Compound & System & Method & Remark & Harmonic ν_max of H [cm^-1] & Bader charge of H [e] \\
\hline
a-In-La-O (In:La = 5:1) containing an H_i defect & total charge -1, H lying 2.44 Å from the closest O and forming bonds of 1.96, 2.03 and 2.23 Å to In & r2SCAN & a learned potential made the glass; this method's wavenumbers just missed their lab check & 1165 & -0.49 \\
amorphous indium tin zinc oxide (In:Sn:Zn = 1:1:1 in atomic ratio) with interstitial hydrogen & q = -1, d(H–Sn) = 1.78 Å, d(H–In) = 2.18 Å, d_min(H···O) = 2.33 Å & r2SCAN & a learned potential made the glass; this method's wavenumbers just missed their lab check & 1734 & -0.46 \\